Within DFT-r2SCAN, La2Ni3GaGe4 (No. 115) is found to have an interband ε2 (0.5 eV) of 42, an interband ε2 (0.75 eV) of 27, an interband ε2 (1 eV) of 26, an interband ε2 (1.25 eV) of 21, an interband ε2 (1.5 eV) of 17 and an interband ε2 (2 eV) of 16.
Within DFT-r2SCAN, MoNi2Pd (No. 123) is found to have an interband ε2 (0.5 eV) of 91, an interband ε2 (0.75 eV) of 79, an interband ε2 (1 eV) of 64, an interband ε2 (1.25 eV) of 41, an interband ε2 (1.5 eV) of 34 and an interband ε2 (2 eV) of 29.